First-principles data

At the PET-OMat-S (machine-learned potential) level, ScIn3Al2N6 (space group Cm) shows an elastic Debye temperature θD of 482.3 K.

At the MACE-MPA-0 (machine-learned potential) level, AlScLuYO6 (space group R3) shows an elastic Debye temperature θD of 523.6 K.

According to PBE, ordered Zn0.25Cd0.75S (space group P-43m) has an elastic Debye temperature θD of 244.0 K.

According to PBEsol, Ti2AuCu (space group P4mm) has an elastic Debye temperature θD of 360.4 K.

At the rigid-ion Morse (force field) level, ZnMg2SiO5 (space group Cmme) shows an elastic Debye temperature θD of 655.4 K.

According to PET-MAD-S 1.6+D3(BJ) (machine-learned potential), Ge2Hf3SiN8 (space group Pm) has an elastic Debye temperature θD of 306.4 K.

At the PBEsol level, YScInN3 (space group Imm2) shows an elastic Debye temperature θD of 579.0 K.

At the PET-OMAD-S (machine-learned potential) level, Na8Mg3InPb4 intermetallic (space group P-6m2) shows an elastic Debye temperature θD of 187.9 K.